According to DFT-LDA, a two-dimensional (2D) nanosheet of MoSeTe (two layers, parallel, Te over Mo) has a calculated band gap of 0.7 eV.
At the DFT (PBE) level, LaYH2O4 in Pm (1 + 1 superlattice) shows a hole effective mass mh* harmonically averaged over directions of 2.175 m_0.
Measurements on Fe (Im-3m) find an ordered moment of 2.22 μB (bcc, for Fe, polarised neutron diffraction). At the WC level, bcc Fe in Im-3m shows an electronic density of states near the Fermi level (within about 0.4 eV) of 0.946 states/eV per atom, a spin polarization near the Fermi level of 34.99 % and a maximum local spin moment of 2.109 μ_B.
At the PW91 level, trigonal ZrCrCN in No. 156 shows a calculated band gap of 0.0 eV.
According to PBE+D3(BJ), a two-dimensional (2D) nanosheet of gallium selenide has a calculated band gap of 2.1 eV.
At the PBE+D3(BJ) level, trigonal ordered Cd0.25Mg0.25Zn0.5Se0.5S0.5 in No. 156 (4 + 4 superlattice) shows a me* of 0.15 m_0.
At the PBE+D3(BJ) level, trigonal ordered In0.5Al0.25Ga0.25S0.25Se0.75 in No. 156 (1 + 1 superlattice) shows a me* of 0.14 m_0.
According to DFT (PBEsol), tetragonal Nb4CN2 in No. 119 has an electronic density of states near the Fermi level (within about 0.4 eV) of 0.452 states/eV per atom.
According to DFT (PBEsol), trigonal ordered Hf0.5Ti0.5SiC2 in No. 156 (2 + 2 superlattice) has an E_form of 0.0 eV per atom.
According to DFT (PBE), monoclinic ordered In0.5Ga0.25Al0.25As in No. 6 has an E_form of -0.3 eV per atom.
At the PBE+D3(BJ) level, a sheet of PtO2 (two layers, parallel, O over O) shows a VBM depth below vacuum of 6.9 eV.
At the DFT (PBEsol) level, monoclinic ordered Zr0.5Ti0.5Si0.5Ge0.5 in No. 6 shows an E_form of -0.9 eV per atom.
According to WC, tetragonal AlAg in No. 123 (1 + 1 superlattice) has a (ρλ)_c of 8.218 10⁻¹⁶ Ω m².
At the LAK level, cubic MgInNb6 in No. 200 (1 + 1 superlattice) (remark: doubtful: the average over energy may be far from the value at the Fermi level itself, and can even change the other way) shows an electronic density of states near the Fermi level (within about 0.4 eV) of 1.215 states/eV per atom.
At the DFT (PBEsol) level, rhombohedral Cs2SnBr3Cl3 in No. 166 (2 + 2 superlattice) shows a me* of 0.42 m_0.
According to DFT (PBEsol), trigonal MnSnNP in No. 156 has an electronic density of states near the Fermi level (within about 0.4 eV) of 0.511 states/eV per atom, a spin polarization near the Fermi level of -22.01 % and a maximum local spin moment of 1.999 μ_B.